Calculated properties

| Formula | Space group | Case | Theory | Remark | Result |
|---|---|---|---|---|---|
| (110)-oriented Cr₅V₄ surface | I4/mmm | slab thickness = 6.1 Å | LDA | - | electronic density of states near the Fermi level (within about 0.2 eV) 1.304 states/eV per atom |
| Ga₂CoIr | P4/mmm | substitutional Al on the Co site, 1 in every 8 substituted | r²SCAN | doubtful | electronic density of states near the Fermi level (within about 0.4 eV) 0.280 states/eV per atom; near-EF spin polarization 20.53 %; total magnetization of the cell 4.108 Bohr magnetons; highest spin moment of any atom 1.034 Bohr magnetons |
| CoPtCu3 | Cm | - | AM05 | - | electronic density of states near the Fermi level (within about 0.4 eV) 0.696 states/eV per atom; near-EF spin polarization -49.08 %; highest spin moment of any atom 1.630 Bohr magnetons |
| Ta2WCu | P4/mmm | - | GGA-PBEsol | - | Debye temperature from elastic constants 282.4 K |
| (110)-oriented CuAg₅ surface | P4/mmm | slab thickness = 8.1 Å | GGA-PBEsol | - | electron work function 4.46 eV |
| Al₂Cu₄NiTi | Pmmm | substitutional Ge on the Al site (next to 2 Al, 8 Cu and 2 Ti), doped with 25% germanium and biaxially strained by +1% in the (010) plane (tetragonal {100}) | WC | - | electronic density of states near the Fermi level (within about 0.4 eV) 0.571 states/eV per atom |
| WFe4Zn | F-43m | - | MVS | - | electronic density of states near the Fermi level (within about 0.4 eV) 0.580 states/eV per atom; near-EF spin polarization 8.90 %; highest spin moment of any atom 2.423 Bohr magnetons |
| ordered Nb₂MoSi₀.₅Ge₁.₅ | Amm2 | - | r²SCAN | - | density 8.402 g/cm^3; average nearest-neighbor distance 2.568 Å; a 3.580 Å; b 9.445 Å; lattice constant c 9.464 Å; average distance between Si and its 9 nearest neighbours 2.605 Å |
| Heusler GaCo₂Fe | - | substitutional Mn on the Fe site, 1 in every 8 substituted | r²SCAN | - | ΔE_sub 0.03 eV |
| CuMnTi₄ | P4/mmm | substitutional Zr on the Ti site (13-fold site), 1 in every 16 substituted | r²SCAN | - | a 2.995 Å; lattice constant c 10.05 Å; ⟨dNN⟩ (dopant site, 13-fold coordination) 2.852 Å; atomic volume change ΔΩ/Ω0 1.592 % |
| CuGe2As3 | Imm2 | (010) surface, 5.9 Å film | r2SCAN+SOC | - | electronic density of states near the Fermi level (within about 0.2 eV) 0.218 states/eV per atom |
| Sr2Pt4NiGe3 | P-4m2 | neutral Sr interstitial, 30-atom cell, from the pure elements | r²SCAN | - | formation enthalpy 1.44 eV |